Crystal, Space group, Case, Functional, Remark, Result
reaction Mo((CH3)3CN)2(N(CH3)2)2* → Mo((CH3)3CN)2(N(CH3)2)* + N(CH3)2* on Mo(110) precovered with 4.6 CO per nm², -, slab area 1.75 × 10⁻¹⁴ cm² per cell, rev-vdW-DF2, -, "stretched Mo-N bond length in the TS geometry (bond breaking) 2.70 Å; magnitude of the TS imaginary frequency with the slab atoms held fixed 221 cm^-1; net Bader charge of the adsorbate at the transition state -1.30 e; ZPE correction to E_a,fwd -0.03 eV"
"aqueous conversion of [MoO2(C2HO4)(C2H2O4)(C2O4)]⁻ (distorted octahedral, singlet, ligand bound by 4 carboxyl O, protonated at carboxyl O ×3) to [MoO2(C2HO4)3]⁻ (octahedral, singlet, ligand bound by 4 carboxyl O, protonated at carboxyl O ×3)", -, "balanced by liquid water; ligand, in any protonation state: oxalate", PBE0-D3(BJ)/SMD//B3LYP-D4 with no outer waters, not checked against measurements, standard-state Gibbs free energy change (25 °C) 3.7 kJ mol⁻¹
diffusion of the interstitial N in bulk C54 TiSi2, -, -, r²SCAN+rVV10, the same calculation in r2SCAN missed its lab check, migration activation energy 0.95 eV
a-InGaO (In:Ga = 1:5), -, "O atom (neighbours Ga at 1.85 Å (which has 4 O), Ga at 1.89 Å (4 O), Ga at 1.89 Å (4 O)), sample 4, generated by quenching, no defect introduced", HSE06 ΔSCF on r²SCAN geometries, not checked against measurements; a learned potential made the glass, O 1s core-level shift (CLS) from the mean O binding energy in the pristine film 0.40 eV
the sublimation In2(C5H10N)2(Me)4(s) → In2(C5H10N)2(Me)4(g) (C5H10N has SMILES [NH-]C1CCCC1), -, "molecular crystal, space group P21, hypothetical packing copied from the Al analogue", PBE0-D4//rev-vdW-DF2, "the same calculation in rev-vdW-DF2 missed its lab check on differences between like compounds; the real compound may be bridged, and far less volatile", static sublimation energy without vibrational contributions 114.7 kJ mol⁻¹; solid-to-gas enthalpy change at 298 K 109.6 kJ mol⁻¹; DFT-D4 dispersion term in the electronic sublimation energy 131.9 kJ mol⁻¹
saddle point for P diffusing into stepped Ru(10-15), -, "P coverage 1.0 nm⁻², path between the lowest-energy surface site and the lowest-energy site at 2.15–4.3 Å depth", rev-vdW-DF2, -, greatest distance moved by a host atom 0.45 Å; strain energy in the host matrix 3.48 eV
monoclinic HfO2, "P21/c, monoclinic", "sulfur–lanthanum defect pair (S(O)–La(Hf)), charge state -1, at the O site coordinated by 3 Hf at 2.04–2.14 Å", r2SCAN meta-GGA, such values missed their lab check, "initial-state shift in O 1s core-electron binding energy (ΔCEBE) from its perfect-crystal value, for a single atom 3.8 Å from the defect center -0.15 eV; initial-state shift in O 1s core-electron binding energy (ΔCEBE) from its perfect-crystal value, for a single atom 3.9 Å from the defect center -0.42 eV"
rhombohedral AlF3, -, "vanadium dopant on an aluminum site, at the chemical-potential limit giving the lowest formation energy, Δμ(V) = -1.14 eV, Δμ(Al) = -3.44 eV (elemental references)", r²SCAN with HSE06 band edges, not checked against measurements, defect formation energy at the valence band maximum (q = +1) -3.59 eV; defect formation energy at the valence band maximum (q = 0) 0.23 eV; defect formation energy at the valence band maximum (q = -1) 7.62 eV
a-GaZnO (Ga:Zn = 1:1), -, "Ga atom (bonded to 4 O at 1.81 to 1.87 Å), sample 7, generated by quenching, no defect introduced", LAK on r²SCAN geometries, such values missed their lab check; a learned potential made the glass, ⁷¹Ga quadrupolar coupling constant C_Q 16.8 MHz
the gas-phase protolysis Pt(CH3O)(CH3)(CO)2 + CH3OH → Pt(CH3O)2(CO)2 + CH4, -, -, r²SCAN-D4//ωB97X-D3(BJ), the same calculation in ωB97M-V missed its lab check on activation energies, "enthalpy of activation at 298 K (singlet pathway, from separated reactants) 156.4 kJ mol⁻¹"
O3* → O2* + O* on Ir(111) precovered with 2.9 PF3/nm², -, slab area 1.03 × 10⁻¹⁴ cm² per cell, r²SCAN+rVV10//rev-vdW-DF2, "the same calculation in rev-vdW-DF2 missed its lab check on clean surfaces' barriers; a stray imaginary mode, so a lower structure may lie near; an adsorbed state may be short-lived; it may split as it lands; no saddle, as the path falls straight to the products", "top of the proposed energy profile, referenced to the adsorbed reactant 0.01 eV"
amorphous phase of In-Ga-Zn-O with 3:1:2 cation stoichiometry, -, "O atom (bonded to 4 In; 3.81 Å from the defect) at an O vacancy (charge +2; the missing O was bonded to 1 In, 2 Ga and 1 Zn; nearest metals Zn at 2.2 Å, Ga at 2.3 Å, Ga at 2.4 Å, In at 2.5 Å and Zn at 3.4 Å)", r2SCAN meta-GGA, such values missed their lab check; a learned potential made the glass, ¹⁷O quadrupolar coupling constant C_Q -2.19 MHz; electric-field-gradient (EFG) asymmetry η 0.51
substitutional H on an O site in amorphous indium hafnium oxide (In/Hf = 5/1), -, "site average, E_F at the conduction-band edge, referenced to ½O2 and ½H2", HSE06 hybrid DFT, "a learned potential made the glass; not checked against measurements; some of its traps are shallow in r2SCAN, and may ionise in a larger cell", defect formation energy E^f[X^q] for q = -1 4.41 eV
zircon-type HfSiO4, -, "manganese dopant on a hafnium site (Mn(Hf)), charge +2, spin 5/2, about Cs symmetry, nucleus: O with 1 Si at 1.64 Å and 1 Hf at 2.15 Å, 2.83 Å from the atom with the most spin, mean of 2 alike", HSE06 hybrid DFT, -, atomic p spin population ρ_p (PAW sphere) 0.538 electrons
a-InGaO (In:Ga = 2:1), -, "In atom (bonded to 6 O at 2.13 to 2.25 Å) (the higher in coupling of 2 such), sample 4, generated by quenching, no defect introduced", LAK on r²SCAN geometries, "such values missed their lab check, which had only other elements; a learned potential made the glass; the sign means little, as η is near 1", ¹¹⁵In quadrupolar coupling constant C_Q 59 MHz
layered hexagonal (held flat) AlN with Fe on 4.17% of the cation sites, -, "stress-free, one quasi-random Al46Fe2N48 cell", DFT-LDA, not checked against measurements, a 3.284 Å; c 4.085 Å